Computed values

Compound; Symmetry; Case; Method; Remark; Surface energy per unit area [J/m2]
Pb2Rh; I4/mcm; (101) facet, 8.8 Å film; PBEsol; -; 0.72
GeLaPt; I41md; (110) facet, 7.6 Å film; PBE; -; 0.97
AsGa2In3P4; R3m; (11-20) facet, 4.1 Å film; PBEsol; doubtful: it includes the strain energy of another functional's geometry; 0.55
FeB-type SiTi; Pnma; (100) facet, 12.9 Å film; rVV10; doubtful: it includes the strain energy of another functional's geometry; 2.54
rock-salt OZn; -; (001) facet, 17.1 Å film; PBE; doubtful: it includes the strain energy of another functional's geometry; 0.49
CuTa; R-3m; (11-20) facet, 8.4 Å film; WC; doubtful: it includes the strain energy of another functional's geometry; 2.37
ReSTe; F-43m; (001) facet, 15.1 Å film; r2SCAN; doubtful: it includes the strain energy of another functional's geometry; 0.55
GaS8V4; F-43m; (001) facet, 4.9 Å film; PBE; -; 0.29
BaCO3; C2/m; (100) surface, 13.5 Å film; PBE; doubtful: it includes the strain energy of another functional's geometry; 0.32
AgInSe2; P4/nmm; (100) surface, 7.9 Å film; r2SCAN; doubtful: it includes the strain energy of another functional's geometry; 0.35
alpha-Ga2O3; R-3c; (0001) facet, 6.7 Å film; SevenNet-0 (machine-learned potential); -; 0.75
MoNb; P2/m; (100) facet, 6.5 Å film; PBE; doubtful: it includes the strain energy of another functional's geometry; 2.89